Computed values

| formula | space group | system | functional | result | experimental value |
|---|---|---|---|---|---|
| SnGe5 | P3m1, No. 156 | - | MACE-MPA-0 (machine-learned potential) | V/N 25.2 Å3/atom | - |
| InNbC2 | P6_3mc, No. 186 | - | DFT-PBE | minimum optical phonon frequency ω_min at the Γ point (imaginary modes negative) 53.65 cm⁻¹ | - |
| paraelectric lithium niobate | R-3c, No. 167 | at 6 gigapascals | HSE03 | computed Eg 3.60 eV | LiNbO3 (trigonal, R3c) at ambient pressure: band gap 4.2 eV (single crystal) |
| Mg3ZnO4 | R-3m, No. 166 | - | DFT-PBE | incompressibility 155 GPa | - |
| Sr2HfO4 | I4/mmm, No. 139 | cell parameters taken from Sr2RhO4 | DFT-PBE | average nearest-neighbour interatomic distance 2.119 Å; ⟨d⟩ from the Hf site to its 6 NNs 2.010 Å | - |
| In2GaAlN4 | Cm | +2.25% uniaxial strain along [100] | DFT-PBE | electron effective mass m* 0.10 m0 | - |
| WSeTe | P-6m2 | +1.5% biaxial strain in the (0001) plane, other dimensions held | PBE+D3(BJ) | strain energy Es 5.945 meV/atom; average in-plane stress (tensile positive) 2.824 GPa | - |
| Li2TaNbO6 | R3, No. 146 | [0001] axis strained uniaxially by -2% | PET-OMat-S (machine-learned potential) | strain energy Es 2.670 meV/atom; σ (uniaxial, tension positive) -3.896 GPa | - |
| cubic cesium tin chloride | Pm-3m, No. 221 | - | RPBE | electron effective mass m* 0.25 m0 | - |
| Pb2STe | C2/m | -3% uniaxial strain along [001] | DFT-PBEsol | largest S–ligand distance in the first coordination shell 3.095 Å; ⟨ε⊥⟩ 1.001 % | - |
| Ga4TeSe2S | P3m1, No. 156 | (0001) biaxial strain, ε = -1.5% | PBE+D3(BJ) | minimum optical phonon frequency ω_min at the Γ point (imaginary modes negative) 20.96 cm⁻¹ | - |
| trigonal tellurium | P3_121, No. 152 | - | PBE+SOC | incompressibility 20 GPa | bulk modulus 23.02 GPa (hexagonal) |
| GaAlAsSb | Pmm2, No. 25 | [100] axis strained uniaxially by -0.75% | PET-OMat-S+D3(BJ) (machine-learned potential) | strain energy Es 0.432 meV/atom; σ (uniaxial, tension positive) -0.705 GPa | - |
| Tl3SbS3 | R3m, No. 160 | +2.25% [11-20] uniaxial strain, lateral dimensions fixed | DFT-PBEsol | average nearest-neighbour interatomic distance 2.687 Å; minimum first-shell coordination distance d_min of Sb 2.456 Å; largest Sb–ligand distance in the first coordination shell 2.459 Å | - |
| BaMgSe2 | R-3m, No. 166 | - | DFT-PBE | V/N 28.4 Å3/atom | - |
| SrPbPI | Pmm2, No. 25 | - | DFT-PBE | theoretical density 4.127 g/cm³; average nearest-neighbour interatomic distance 2.908 Å; lattice parameter a 4.321 Å; cell length b 4.978 Å; cell length c 8.470 Å; ⟨d⟩ from the Sr site to its 4 NNs 3.081 Å | - |